Computed values

Within ωB97X-D3(BJ), gaseous IrF5⁺ (quartet, cation of: iridium pentafluoride) is found to have a shortest Ir-F distance (center to ligand) of 1.779 Å, a longest Ir-F distance (center to ligand) of 1.809 Å, a smallest F-Ir-F angle of 89 degrees and a largest F-Ir-F angle of 165 degrees.